PET-OMat-S (machine-learned potential) run on Rb2K2CdBi2 (space group R-3m) finished: shear modulus (Hill average) = 5.54 GPa, Young's modulus (Hill average) = 13.98 GPa, elastic constant C11 = 18.40 GPa, elastic constant C12 = 5.75 GPa, elastic constant C13 = 4.04 GPa, elastic constant C33 = 23.72 GPa
MACE-MPA-0+D3(BJ) (machine-learned potential) run on AgInSeTe (space group Cc) finished: shear modulus (Hill average) = 11.04 GPa, Young's modulus (Hill average) = 30.56 GPa, highest zone-centre vibration of the computed cell = 196.4 cm⁻¹, Poisson's ratio (Hill average) = 0.384, longitudinal speed of sound in a polycrystal = 3.172 km/s, transverse speed of sound in a polycrystal = 1.375 km/s
DFT-PBEsol run on WMo2Si6 (space group C222) finished: shear modulus (Hill average) = 159.0 GPa, Young's modulus (Hill average) = 386.4 GPa, Poisson's ratio (Hill average) = 0.215, longitudinal speed of sound in a polycrystal = 7.608 km/s, transverse speed of sound in a polycrystal = 4.585 km/s, elastic Debye temperature = 637.5 K
DFT-PBEsol run on KMgAsCl6 (space group P312) finished: shear modulus (Hill average) = 7.80 GPa, Young's modulus (Hill average) = 20.39 GPa, elastic constant C11 = 38.93 GPa, elastic constant C12 = 18.28 GPa, elastic constant C13 = 11.55 GPa
SG4 run on Cs2K2OAt2 (space group I4/mmm) finished: shear modulus (Hill average) = 4.48 GPa, Young's modulus (Hill average) = 11.60 GPa, elastic constant C11 = 21.90 GPa, elastic constant C12 = 10.02 GPa, elastic constant C13 = 2.96 GPa
PET-OMAD-S (machine-learned potential) run on ordered Mg0.5Cd0.25Zn0.25Se (space group Amm2) finished: shear modulus (Hill average) = 15.94 GPa, Young's modulus (Hill average) = 43.21 GPa, Poisson's ratio (Hill average) = 0.355, longitudinal speed of sound in a polycrystal = 4.023 km/s, transverse speed of sound in a polycrystal = 1.907 km/s, elastic Debye temperature = 216.5 K
PET-MAD-S 1.6 (machine-learned potential) run on Na4InI5 (space group Immm) finished: shear modulus (Hill average) = 8.65 GPa, Young's modulus (Hill average) = 22.23 GPa, Poisson's ratio (Hill average) = 0.285, longitudinal speed of sound in a polycrystal = 2.681 km/s, transverse speed of sound in a polycrystal = 1.469 km/s, elastic Debye temperature = 149.3 K
DFT-PBEsol run on ordered BiTe0.5S1.5 (space group P1) finished: shear modulus (Hill average) = 7.91 GPa, Young's modulus (Hill average) = 21.12 GPa, highest zone-centre vibration of the computed cell = 453.9 cm⁻¹, Poisson's ratio (Hill average) = 0.336, longitudinal speed of sound in a polycrystal = 2.275 km/s, transverse speed of sound in a polycrystal = 1.131 km/s
Stillinger-Weber (force field) run on ordered Cd0.8Zn0.2Se0.4Te0.6 (space group Imm2) finished: shear modulus (Hill average) = 23.19 GPa, Young's modulus (Hill average) = 59.97 GPa, Poisson's ratio (Hill average) = 0.293, longitudinal speed of sound in a polycrystal = 3.696 km/s, transverse speed of sound in a polycrystal = 2.000 km/s, elastic Debye temperature = 213.3 K
PET-OMat-S (machine-learned potential) run on CaPd2P4 (space group I4/mmm) finished: shear modulus (Hill average) = 34.37 GPa, Young's modulus (Hill average) = 92.15 GPa, elastic constant C11 = 166.6 GPa, elastic constant C12 = 48.75 GPa, elastic constant C13 = 71.57 GPa, elastic constant C33 = 149.4 GPa
PET-MAD-S 1.6 (machine-learned potential) run on KLiGeF6 (space group P312) finished: shear modulus (Hill average) = 17.19 GPa, Young's modulus (Hill average) = 44.00 GPa, elastic constant C11 = 61.37 GPa, elastic constant C12 = 22.84 GPa, elastic constant C13 = 20.15 GPa, elastic constant C33 = 52.15 GPa
PET-MAD-S 1.6 (machine-learned potential) run on KAsF4 (space group C2) finished: shear modulus (Hill average) = 7.96 GPa, Young's modulus (Hill average) = 21.09 GPa, Poisson's ratio (Hill average) = 0.324, longitudinal speed of sound in a polycrystal = 3.142 km/s, transverse speed of sound in a polycrystal = 1.602 km/s, elastic Debye temperature = 208.1 K
rVV10 run on magnesium molybdate (MgMoO4) (space group C2/c) finished: shear modulus (Hill average) = 40.66 GPa, Young's modulus (Hill average) = 99.22 GPa, energy relative to the Cmcm structure = 41.48 meV/atom, Poisson's ratio (Hill average) = 0.220
PET-MAD-S 1.6 (machine-learned potential) run on La2SbTe (space group R3m) finished: shear modulus (Hill average) = 24.40 GPa, Young's modulus (Hill average) = 63.30 GPa, elastic constant C11 = 75.85 GPa, elastic constant C12 = 33.97 GPa, elastic constant C13 = 39.39 GPa, elastic constant C33 = 94.75 GPa
PET-OMAD-S (machine-learned potential) run on Sr3In (space group P4/mmm) finished: shear modulus (Hill average) = 9.76 GPa, Young's modulus (Hill average) = 24.34 GPa, elastic constant C11 = 28.08 GPa, elastic constant C12 = 9.71 GPa, elastic constant C13 = 12.61 GPa, elastic constant C33 = 19.46 GPa
SevenNet-l3i5 (machine-learned potential) run on AlScZr2 (space group Pmm2) (remark: doubtful: it relaxed to a cell whose proportions differ from the given one's by over 8%) finished: shear modulus (Hill average) = 21.68 GPa, Young's modulus (Hill average) = 58.96 GPa, Poisson's ratio (Hill average) = 0.359, longitudinal speed of sound in a polycrystal = 4.529 km/s, transverse speed of sound in a polycrystal = 2.121 km/s, elastic Debye temperature = 254.1 K